Computed values

HSE12s run on BaAg2Sn2 (space group Fmmm) finished: computed bandgap energy = 0.00 eV
rVV10 run on CTe (space group P213) finished: ρ = 5.492 g/cc, mean NN distance = 2.222 Å, a = 5.527 Å, Te-site bond distance averaged over the first neighbor shell = 2.222 Å
LDA run on Te2As2S (space group #166), at p = 4 GPa finished: computed bandgap energy = 0.24 eV
rVV10 run on HgSbP (space group #8) (remark: doubtful: it relaxed to a cell whose proportions differ from the given one's by over 8%) finished: wavenumber of the lowest-lying optical phonon at the Brillouin zone centre (negative if imaginary) = 26.76 cm^-1